Calculated properties

Compound; Functional; Remark; Result
NH2NH on Ru(10-11); optB88-vdW//rev-vdW-DF2; the same calculation in rev-vdW-DF2 missed its lab check; formation energy (reference species: NH3(g), H2(g)) -0.11 eV
CCHCC on W(110); optB88-vdW//rev-vdW-DF2; the same calculation in rev-vdW-DF2 missed its lab check; formation energy (reference species: CH4(g), H2(g)) 3.46 eV